InGaZnO4 quenched into the amorphous state at 3 K ps⁻¹, O atom (bonded to 2 In and 1 Zn; 3.97 Å from the defect) at interstitial H (charge -1; as H on metal; nearest metals Zn at 1.6 Å, Ga at 2.0 Å, Zn at 2.2 Å, Zn at 2.8 Å and Ga at 2.9 Å); r2SCAN meta-GGA (remark: not checked against measurements; a learned potential made the glass; usually not the lowest form at this charge; without the cell's charged background, about 0.2 eV higher per unit of positive charge; with the core hole its sign may differ); O 1s binding energy shift in the initial-state approximation, relative to the O mean in the pristine film: -0.39 eV; O 1s binding energy shift in the initial-state approximation, relative to the same atom without the defect: 0.07 eV